Calculated properties

## β-Si3N4, H_i-Mg_Si complex, net spin 1 μB at charge -2 and 0 μB at charge -3
r2SCAN results
remark: one charge is never the lowest (negative U); it has rearranged away from the named sites; the pair isn't bound at some charges; such energies were too low in their lab check
vertical emission energy if radiative (electron capture at charge -2): 0.08 eV
vertical photoionization energy (electron release from charge -3): 3.78 eV
vertical emission energy if radiative (hole capture at charge -3): 1.21 eV
vertical photoionization energy (hole release from charge -2): 4.91 eV

## hexagonal La2O3 (space group P-3m1), Cr on La's site, net spin 1 μB at charge +4 and 0 μB at charge +3
r2SCAN results
remark: one charge would lose its carrier to a band; such energies were too low in their lab check
vertical emission energy if radiative (electron capture at charge +4): 3.77 eV